Computed values

[PBE0-D3(BJ)//ωB97X-D3(BJ)] gaseous RhBr4, name: rhodium tetrabromide: ΔE_elec (quartet − doublet) = 0.52 eV
[PBE0-D3(BJ)//ωB97X-D3(BJ)] gaseous Fe(dmbd)(CO)2⁺, doublet, cation of: dicarbonyl(2,3-dimethylbutadiene)iron (remark: a ground state's spin is unsure): ΔE_elec (quartet − doublet) = 0.20 eV
[PBE0-D3(BJ)//ωB97X-D3(BJ)] gaseous Mo(PF3)2⁻, doublet, anion of: bis(trifluorophosphine)molybdenum: ΔE_elec (quartet − doublet) = 0.33 eV
[B2GP-PLYP-D3(BJ)//ωB97X-D3(BJ)] gaseous Rh(OH)⁻, doublet, anion of: hydroxorhodium (remark: a ground state's spin is unsure): ΔE_elec (quartet − doublet) = -0.02 eV
[ωB97M-V//ωB97X-D3(BJ)] gaseous TiCl2(NH3)⁻, doublet, anion of: amminedichlorotitanium (remark: a ground state's spin is unsure; spin-contaminated): ΔE_elec (quartet − doublet) = 0.10 eV
[PBE0-D3(BJ)//ωB97X-D3(BJ)] gaseous RhBr⁻, doublet, anion of: rhodium monobromide: ΔE_elec (quartet − doublet) = 0.06 eV
[r²SCAN-D4//ωB97X-D3(BJ)] gaseous FeCp(SiH3)(CO)⁻, doublet, anion of: carbonyl(cyclopentadienyl)(silyl)iron: ΔE_elec (quartet − doublet) = 0.94 eV
[ωB97M-V//ωB97X-D3(BJ)] gaseous TiF(NH2)⁻, doublet, anion of: amidofluorotitanium: ΔE_elec (quartet − doublet) = 0.44 eV
[B2GP-PLYP-D3(BJ)//ωB97X-D3(BJ)] gaseous RuO2⁺, doublet, cation of: ruthenium dioxide: ΔE_elec (quartet − doublet) = 1.03 eV
[r²SCAN-D4//ωB97X-D3(BJ)] gaseous RhCl2(OH)⁺, doublet, cation of: dichloro(hydroxo)rhodium: ΔE_elec (quartet − doublet) = 0.00 eV
[ωB97M-V//ωB97X-D3(BJ)] gaseous WF2(NH2), name: amidodifluorotungsten (remark: a ground state's spin is unsure): ΔE_elec (quartet − doublet) = 0.04 eV
[PBE0-D3(BJ)//ωB97X-D3(BJ)] gaseous HfCp(NMe2)⁻, doublet, anion of: (cyclopentadienyl)(dimethylamido)hafnium: ΔE_elec (quartet − doublet) = 0.26 eV